Simulation summary

r2SCAN+D4 gives ordered In₀.₂₅Ga₀.₇₅S (R3m, No. 160) (pressure: 4 GPa) a calculated smallest direct gap of 1.813 eV.
HSE06+D3(BJ) gives C₂₈H₂₀N₂O₂S₂ (P2₁/c, No. 14) (pressure: 2 GPa) a calculated smallest direct gap of 1.874 eV.